Calculated properties

clean tungsten (110) surface, reaction Hf(NMe2)4 → C8H23HfN4* + H* (by C-H scission; Hf(NMe2)4 = tetrakis(dimethylamido)hafnium) at a full inhibitor layer of FC6H4NH2 (bound by FC6H4NH2 → C6H5NF* + ½ H2; 2.7 per nm²), 1.48 nm² cell by r2SCAN+rVV10 (remark: other bonds change too) → Bader charge of the reacting C atom at the transition state 0.54 e, Bader charge of the reacting H atom at the transition state -0.19 e
clean copper (111) surface, reaction Mn(iPr-amd)2 → C16H33MnN4* + H* (by C-H scission; Mn(iPr-amd)2 = bis(N,N'-diisopropylacetamidinato)manganese), 1.48 nm² cell by r2SCAN+rVV10 (remark: crowded by its periodic images) → Bader charge of the reacting C atom at the transition state 0.55 e, Bader charge of the reacting H atom at the transition state -0.23 e